Calculated properties

## dissociation of adsorbed NbI₅ into adsorbed NbI₄ and I on the Cl-covered, Si-terminated NbSi₂(101̄2) surface (7.8 Cl nm⁻²), cell cross-section 1.53 nm^2
r²SCAN+rVV10//rev-vdW-DF2 results
remark: the same calculation in rev-vdW-DF2 missed its lab check on clean surfaces' barriers; the layer has a lower arrangement that the search missed; the surface itself rearranges; counts from the reactant's rearranged layer; the top may be too high, as its layer is in a higher form than the reactant's; any barrier to entering the layer is left out; no saddle, as the path falls straight to the products; the top lies below the separated reactants or products
barrier along the proposed path, relative to the gas-phase reactant: -0.72 eV

## reaction AlCl3* → AlCl2* + Cl* on Al-terminated γ-TiAl(110) precovered with 19.0 Ti per nm², cell cross-section 1.37 nm^2
r²SCAN+rVV10//rev-vdW-DF2 results
remark: the same calculation in rev-vdW-DF2 missed its lab check on clean surfaces' barriers; the energy of spin polarization is rev-vdW-DF2's; no saddle, as the path falls straight to the products; the slab's lower magnetic state isn't used; a reactant or product has no intact minimum; further bonds break past the saddle
barrier along the proposed path, relative to the gas-phase reactant: -5.20 eV

## the reaction Al(CH3)2Cl* → Al(CH3)Cl* + CH3* on Al-terminated Al3Ti(110) precovered with 3.6 N(CH3)2 per nm², 1.4 nm² cell
r²SCAN+rVV10//rev-vdW-DF2 results
remark: the same calculation in rev-vdW-DF2 missed its lab check on clean surfaces' barriers; the layer rearranges into a higher form than its reference, and a lower one may exist; no saddle, as the path falls straight to the products
barrier along the proposed path, relative to the gas-phase reactant: -0.48 eV

## loss of the ethylcyclopentadienyl ligand from adsorbed Al(N(CH₃)₂)2(EtCp), giving Al(N(CH₃)₂)2* and EtCp*, on Al-terminated NiAl(100)
r²SCAN+rVV10//rev-vdW-DF2 results
remark: the same calculation in rev-vdW-DF2 missed its lab check; the barrier may be far too high, as the path may not begin at the reactant's lowest pose; an earlier saddle may be higher; no saddle was found on the path
barrier along the proposed path, relative to the gas-phase reactant: -4.06 eV

## the reaction MoOF4* → MoF4* + O* on Mo(110) precovered with 10.7 F per nm², 1.12 nm² cell
rev-vdW-DF2 results
remark: this method missed its lab check on clean surfaces' barriers; the layer has a lower arrangement that the search missed; the layer rearranges into a higher form than its reference, and a lower one may exist; the barrier may be far too high, as the top wasn't joined to the reactant; no saddle, as the path falls straight to the products
barrier along the proposed path, relative to the gas-phase reactant: -1.98 eV